Calculated properties

Task: estimate the DFT-r2SCAN result for Al-doped Σ7 (21-30)[0001] symmetric tilt grain boundary of hcp Ru (replacing the least crowded ruthenium atom, one solute atom for every 0.61 nm²) (remark: this method missed its lab check).
Answer: energy change on moving the solute from a substitutional site in bulk Ru to the segregation site -0.75 eV